{"compound": "Nb2Ta2Ba5O15", "space_group": "P3m1, #156", "method": "DFT-r2SCAN", "formation enthalpy [eV/atom]": -3.3}
{"compound": "SnZn4Si3P8", "space_group": "C2, #5", "method": "DFT-PBEsol", "formation enthalpy [eV/atom]": -0.3}
{"compound": "MoGe5N8", "space_group": "Pmma", "system": "close pair", "method": "DFT-PBEsol", "remark": "doubtful: the moment doesn't fit the electron count, so bands are partly filled on this k-mesh", "cell spin magnetic moment [μ_B]": 1.333, "max. atomic spin moment m_s [μ_B]": 0.383}
{"compound": "ZrLaGe", "space_group": "I4/mmm, #139", "system": "Bi_Ge, 1/10 substitution", "method": "DFT-HSE06", "D(E) averaged from about 0.4 eV below to about 0.4 eV above E_F [states/eV per atom]": 1.050}
{"compound": "Cu2Pd6Ge", "space_group": "C2/m, #12", "system": "(100) slab, film 8.0 angstroms in thickness", "method": "DFT-HSE06", "work function Φ [eV]": 4.6}
{"compound": "Fe3MnN4", "space_group": "I-42m, #121", "system": "Cr_Mn, 1/4 substitution", "method": "DFT-r2SCAN", "remark": "doubtful: the cells may be in different spin or electronic states, so their differences needn't come from the stated change", "D(E) averaged from about 0.4 eV below to about 0.4 eV above E_F [states/eV per atom]": 0.540, "cell spin magnetic moment [μ_B]": 9.051, "max. atomic spin moment m_s [μ_B]": 2.781}
{"compound": "BiSeI", "space_group": "P2_1/m, #11", "method": "rVV10", "formation enthalpy [eV/atom]": -0.6, "measured": "BiSeI (Pnma): formation enthalpy = -27.2 kcal/mol, or -0.393 eV/atom (vapour pressure measurement)"}
{"compound": "WMoSSe3", "space_group": "P21/m", "system": "sheet, 2 layers", "method": "DFT-HSE06", "ionization potential [eV]": 5.3}
{"compound": "Na2RbSbO4", "space_group": "I-42m, #121", "system": "(100) slab, film 14.9 angstroms in thickness", "method": "HSE12s", "ionization potential [eV]": 7.6}
{"compound": "Cu4TiMg", "space_group": "F-43m, #216", "system": "V_Mg[0], 24-atom cell, μ_i = μ_i(pure element)", "method": "DFT-PBEsol", "energy of formation [eV]": 2.1}
{"compound": "Al5ScN6", "space_group": "P31m, #157", "system": "V_Al[0] (site 1 of 2), calculated in a cell of 36 atoms", "method": "DFT-HSE06", "calculated largest eigenvalue gap in the neighborhood of the Fermi level [eV]": 2.549, "calculated electronic gap between occupied and empty levels [eV]": 1.450, "cell spin magnetic moment [μ_B]": 3, "max. atomic spin moment m_s [μ_B]": 0.650}
{"compound": "Ti5WGe2Si2", "space_group": "Cmmm", "system": "(010) surface, 8.7 Å film", "method": "DFT-HSE06", "calculated band gap E_g [eV]": 0.0}
{"compound": "Ga2Cu4MnTi", "space_group": "P4/mmm, #123", "method": "DFT-r2SCAN", "average volume per atom [Å3/atom]": 13}
{"compound": "NiAs-type TiSe", "system": "Bi_Ti, 1/18 substitution", "method": "DFT-r2SCAN", "D(E) averaged from about 0.4 eV below to about 0.4 eV above E_F [states/eV per atom]": 0.721}
{"compound": "CoPt3Cu3Ni", "space_group": "C2", "method": "EAM (force field)", "remark": "doubtful: the cell and its end members may not have kept one structure", "mixing enthalpy with respect to Imm2 CoPt3Ni4 and Imm2 CoPt3Cu4 [meV per atom]": -0.517}
{"compound": "Ir2SrGe2", "space_group": "I4/mmm, #139", "system": "Pt_Ir, 1/10 substitution", "method": "r2SCAN-L", "remark": "doubtful: it includes the strain energy of another functional's geometry", "energy of substitution [eV]": 0.0}
{"compound": "AuCsF6", "space_group": "R-3m, #166", "system": "(11-20) slab, film 16.1 angstroms in thickness", "method": "r2SCAN+rVV10", "E_vac − E_CBM [eV]": 6.4}
{"compound": "Al10Cu2Pt3", "space_group": "I4/mmm, #139", "method": "N12", "D(E) averaged from about 0.4 eV below to about 0.4 eV above E_F [states/eV per atom]": 0.349}
{"compound": "alpha-quartz GeO2", "space_group": "P3_121, #152", "system": "(10-11) slab, film 3.4 angstroms in thickness", "method": "DFT-PBEsol", "E_vac − E_CBM [eV]": 6.1}
{"compound": "In3ZnBa", "space_group": "I4mm, #107", "system": "(100) slab, film 9.4 angstroms in thickness", "method": "DFT-HSE06", "remark": "doubtful: it includes the strain energy of another functional's geometry", "surface formation energy [J/m²]": 0.7}
{"compound": "ScBi2InO6", "space_group": "R3", "method": "DFT-r2SCAN", "a-axis lattice constant [angstrom]": 5.805, "unit-cell edge length c [angstrom]": 14.53}
{"compound": "Zn3Al4Ga", "space_group": "R-3m", "method": "DFT-r2SCAN", "incompressibility [GPa]": 85}
{"compound": "Zn10YCa", "space_group": "Pmmm, #47", "method": "DFT-PBEsol", "D(E) averaged from about 0.4 eV below to about 0.4 eV above E_F [states/eV per atom]": 0.322}
{"compound": "Si", "space_group": "P2_1/m, #11", "method": "AM05", "calculated largest eigenvalue gap in the neighborhood of the Fermi level [eV]": 0.741, "calculated electronic gap between occupied and empty levels [eV]": 0.741, "measured": "Si (cubic, Fd-3m): band gap = 1.12 eV (298 K)"}